Simulation summary

LaCuF6 in R-3m
functional: BLYP
largest spin moment on one atom: 0.000 μB

Ga1 In4 Ti5 in P4/mmm, uniaxial strain ∥ [110]: -1.5%
functional: r²SCAN
volume: 18.2 Å³ per atom

Co3Ni2 in P4/mmm, +0.75% biaxial strain in the (110) plane
functional: MEAM (force field)
energy relative to the unstrained cell: 1.075 meV/atom
mean in-plane stress, positive in tension: 2.066 GPa

Ga2 In2 S1 Te5 in Cm, ε_biax = +1.5% in the (100) plane
functional: HSE06
volume: 33.9 Å³ per atom